Calculated properties

| Formula | System | Functional | Length of the shortest bond from bromine to surface ruthenium [Å] | Longest Br–Ru bond length to the surface [Å] | Height relative to the topmost heavy atom of the surface before adsorption [Å] |
|---|---|---|---|---|---|
| bare Ru(0001) | Br atom (bonded to 3 Ru of the surface) of adsorbed atomic Br, coverage 0.99 per nm² | r²SCAN+rVV10 | 2.58 | 2.59 | 2.1 |